Q: What does r2SCAN+rVV10 give for K3AgNp2Se6 (C2/m)?
A: The electrons per atom (filled shells, K 3p) is 6.0, the band centre from the valence band top (filled shells, K 3p) is -13.55 eV, the electrons per atom (filled shells, Ag 4d) is 9.9, the band centre from the valence band top (filled shells, Ag 4d) is -2.83 eV, the electrons per atom (filled shells, Np 6d) is 2.3 and the electrons per atom (filled shells, Np 5f) is 3.9.

Task: estimate the r2SCAN meta-GGA result for orthorhombic VRuPd (No. 36).
Answer: elastic constant (C44) 73.4 GPa, elastic constant (C55) 102 GPa and elastic constant (C66) 72.1 GPa

Q: What does r2SCAN meta-GGA give for orthorhombic Pd$_{5}$PtAl$_{6}$ (No. 71)?
A: The mean Bader basin volume (Pd) is 21.4 Å³, the mean Bader basin volume (Pt) is 26.0 Å³ and the mean Bader basin volume (Al) is 6.3 Å³.

Q: What does r2SCAN meta-GGA give for tetragonal BaCu$_{2}$GaSn (No. 129)?
A: The formation energy is -0.28 eV per atom.